Task: estimate the r²SCAN with spin–orbit coupling result for electrons in Cu1 S2 Y1 in P2$_1$2$_1$2$_1$.
Answer: Seebeck coefficient at room temperature and a carrier concentration of 1e+18 cm⁻³ -436 μV K⁻¹, Seebeck coefficient at room temperature and a carrier concentration of 1e+19 cm⁻³ -244 μV K⁻¹, Seebeck coefficient at room temperature and a carrier concentration of 1e+20 cm⁻³ -92 μV K⁻¹ and Seebeck coefficient at room temperature and a carrier concentration of 1e+21 cm⁻³ -53 μV K⁻¹

Task: estimate the HSE06 with spin–orbit coupling result for holes in Ba4 S1 Se3 in R-3m.
Answer: Seebeck coefficient at room temperature and a carrier concentration of 1e+18 cm⁻³ 524 μV K⁻¹, Seebeck coefficient at room temperature and a carrier concentration of 1e+19 cm⁻³ 329 μV K⁻¹, Seebeck coefficient at room temperature and a carrier concentration of 1e+20 cm⁻³ 155 μV K⁻¹ and Seebeck coefficient at room temperature and a carrier concentration of 1e+21 cm⁻³ 74 μV K⁻¹

Q: What does HSE06 with spin–orbit coupling give for electrons in lithium barium phosphate in P31c?
A: The Seebeck coefficient at room temperature and a carrier concentration of 1e+18 cm⁻³ is -418 μV K⁻¹, the Seebeck coefficient at room temperature and a carrier concentration of 1e+19 cm⁻³ is -226 μV K⁻¹ and the Seebeck coefficient at room temperature and a carrier concentration of 1e+20 cm⁻³ is -76 μV K⁻¹.

Q: What does HSE06 with spin–orbit coupling give for electrons in Pt3 Sc2 Si2 in Pbam?
A: The Seebeck coefficient at room temperature and a carrier concentration of 1e+18 cm⁻³ is 16 μV K⁻¹, the Seebeck coefficient at room temperature and a carrier concentration of 1e+19 cm⁻³ is 16 μV K⁻¹, the Seebeck coefficient at room temperature and a carrier concentration of 1e+20 cm⁻³ is 15 μV K⁻¹ and the Seebeck coefficient at room temperature and a carrier concentration of 1e+21 cm⁻³ is -9 μV K⁻¹.